First-principles data

r²SCAN predicts that GaIn<sub>3</sub>Pt<sub>4</sub>Sr<sub>2</sub> (P-4m2, tetragonal) has a formation energy of -0.80 eV/atom. r2SCAN+rVV10 predicts that C15H13ClN4O (P-1) has a formation energy of -0.05 eV/atom. r²SCAN gives Sb<sub>3</sub>SiTi<sub>5</sub> (P6<sub>3</sub>/mcm, hexagonal) a formation energy of -0.65 eV/atom. r²SCAN predicts that Y2NiRu (P4/mmm) has a formation energy of -0.33 eV/atom. r²SCAN predicts that Fe4Ni5Rh4 (I4/m) has a formation energy of -0.10 eV/atom. r²SCAN predicts that RhY<sub>4</sub> (Pm, monoclinic) has a formation energy of -0.39 eV/atom. r²SCAN gives IrO<sub>6</sub>Pb<sub>2</sub>Sr (P2<sub>1</sub>/c, monoclinic) a formation energy of -1.49 eV/atom. r²SCAN gives La<sub>5</sub>Sn<sub>4</sub> (C2/m, monoclinic) a formation energy of -0.86 eV/atom. r²SCAN gives Tl2VSe2F (P21/m) a formation energy of -1.13 eV/atom. r²SCAN predicts that C<sub>2</sub>N<sub>4</sub>OY<sub>2</sub> (C2/c, monoclinic) has a formation energy of -1.46 eV/atom. r²SCAN gives La<sub>2</sub>NRu<sub>2</sub>Sn<sub>2</sub> (C2/m, monoclinic) a formation energy of -0.70 eV/atom. r2SCAN+rVV10 predicts that SrGdCuTeSe₂ (Cmcm, No. 63) has a formation energy of -1.64 eV/atom. r²SCAN gives As<sub>4</sub>AuSi<sub>2</sub> (I-42m, tetragonal) a formation energy of 0.00 eV/atom. r²SCAN predicts that Au<sub>5</sub>Sr (F-43m, cubic) has a formation energy of -0.45 eV/atom. r2SCAN+U predicts that Fe<sub>2</sub>NiO<sub>24</sub>P<sub>6</sub>V<sub>3</sub> (P1, triclinic) has a formation energy of -2.33 eV/atom. r²SCAN gives Ga<sub>5</sub>IrRh<sub>4</sub> (P4/mmm, tetragonal) a formation energy of -0.67 eV/atom. r²SCAN gives Y4RhSnGe4 (C2/m) a formation energy of -0.92 eV/atom. r²SCAN predicts that Ta2WCo9 (P4/mmm) has a formation energy of -0.01 eV/atom. r²SCAN predicts that Al2(Se2O5)(SeO3)2 (Pc) has a formation energy of -1.52 eV/atom. r²SCAN predicts that Sc6GeAs2Se3 (C2/m) has a formation energy of -1.66 eV/atom. r²SCAN predicts that Sc5Ni2Te2 (Pnma) has a formation energy of -0.84 eV/atom. r²SCAN predicts that Co<sub>2</sub>Sn<sub>7</sub>Y<sub>3</sub> (Cmmm, orthorhombic) has a formation energy of -0.41 eV/atom. r2SCAN+rVV10 predicts that In3GaBi (P21/m) has a formation energy of 0.04 eV/atom. r²SCAN predicts that Bi<sub>2</sub>MgO<sub>6</sub>Zr (R3, rhombohedral) has a formation energy of -2.31 eV/atom. r²SCAN gives Li<sub>3</sub>Sc<sub>3</sub>Se<sub>8</sub>U (R-3m, rhombohedral) a formation energy of -1.75 eV/atom. r2SCAN+U gives NaNiO<sub>6</sub>WYb (P2<sub>1</sub>, monoclinic) a formation energy of -2.41 eV/atom. r2SCAN+U predicts that CrKMo<sub>2</sub>O<sub>8</sub> (P-3m1, trigonal) has a formation energy of -2.13 eV/atom. r2SCAN+rVV10 gives CsLaSSe (R3m, rhombohedral) a formation energy of -2.14 eV/atom. r²SCAN gives Al<sub>2</sub>CaGa<sub>2</sub>Y (P-3m1, trigonal) a formation energy of -0.54 eV/atom. r2SCAN+rVV10 predicts that C<sub>14</sub>H<sub>18</sub>Fe (P-1, triclinic) has a formation energy of -0.05 eV/atom. r2SCAN+rVV10 predicts that Cl<sub>5</sub>HK<sub>2</sub>Sn (Cmc2<sub>1</sub>, orthorhombic) has a formation energy of -1.55 eV/atom. r2SCAN+rVV10 gives C<sub>2</sub>H<sub>6</sub>O<sub>6</sub>S<sub>2</sub>Zn (Cc, monoclinic) a formation energy of -0.80 eV/atom.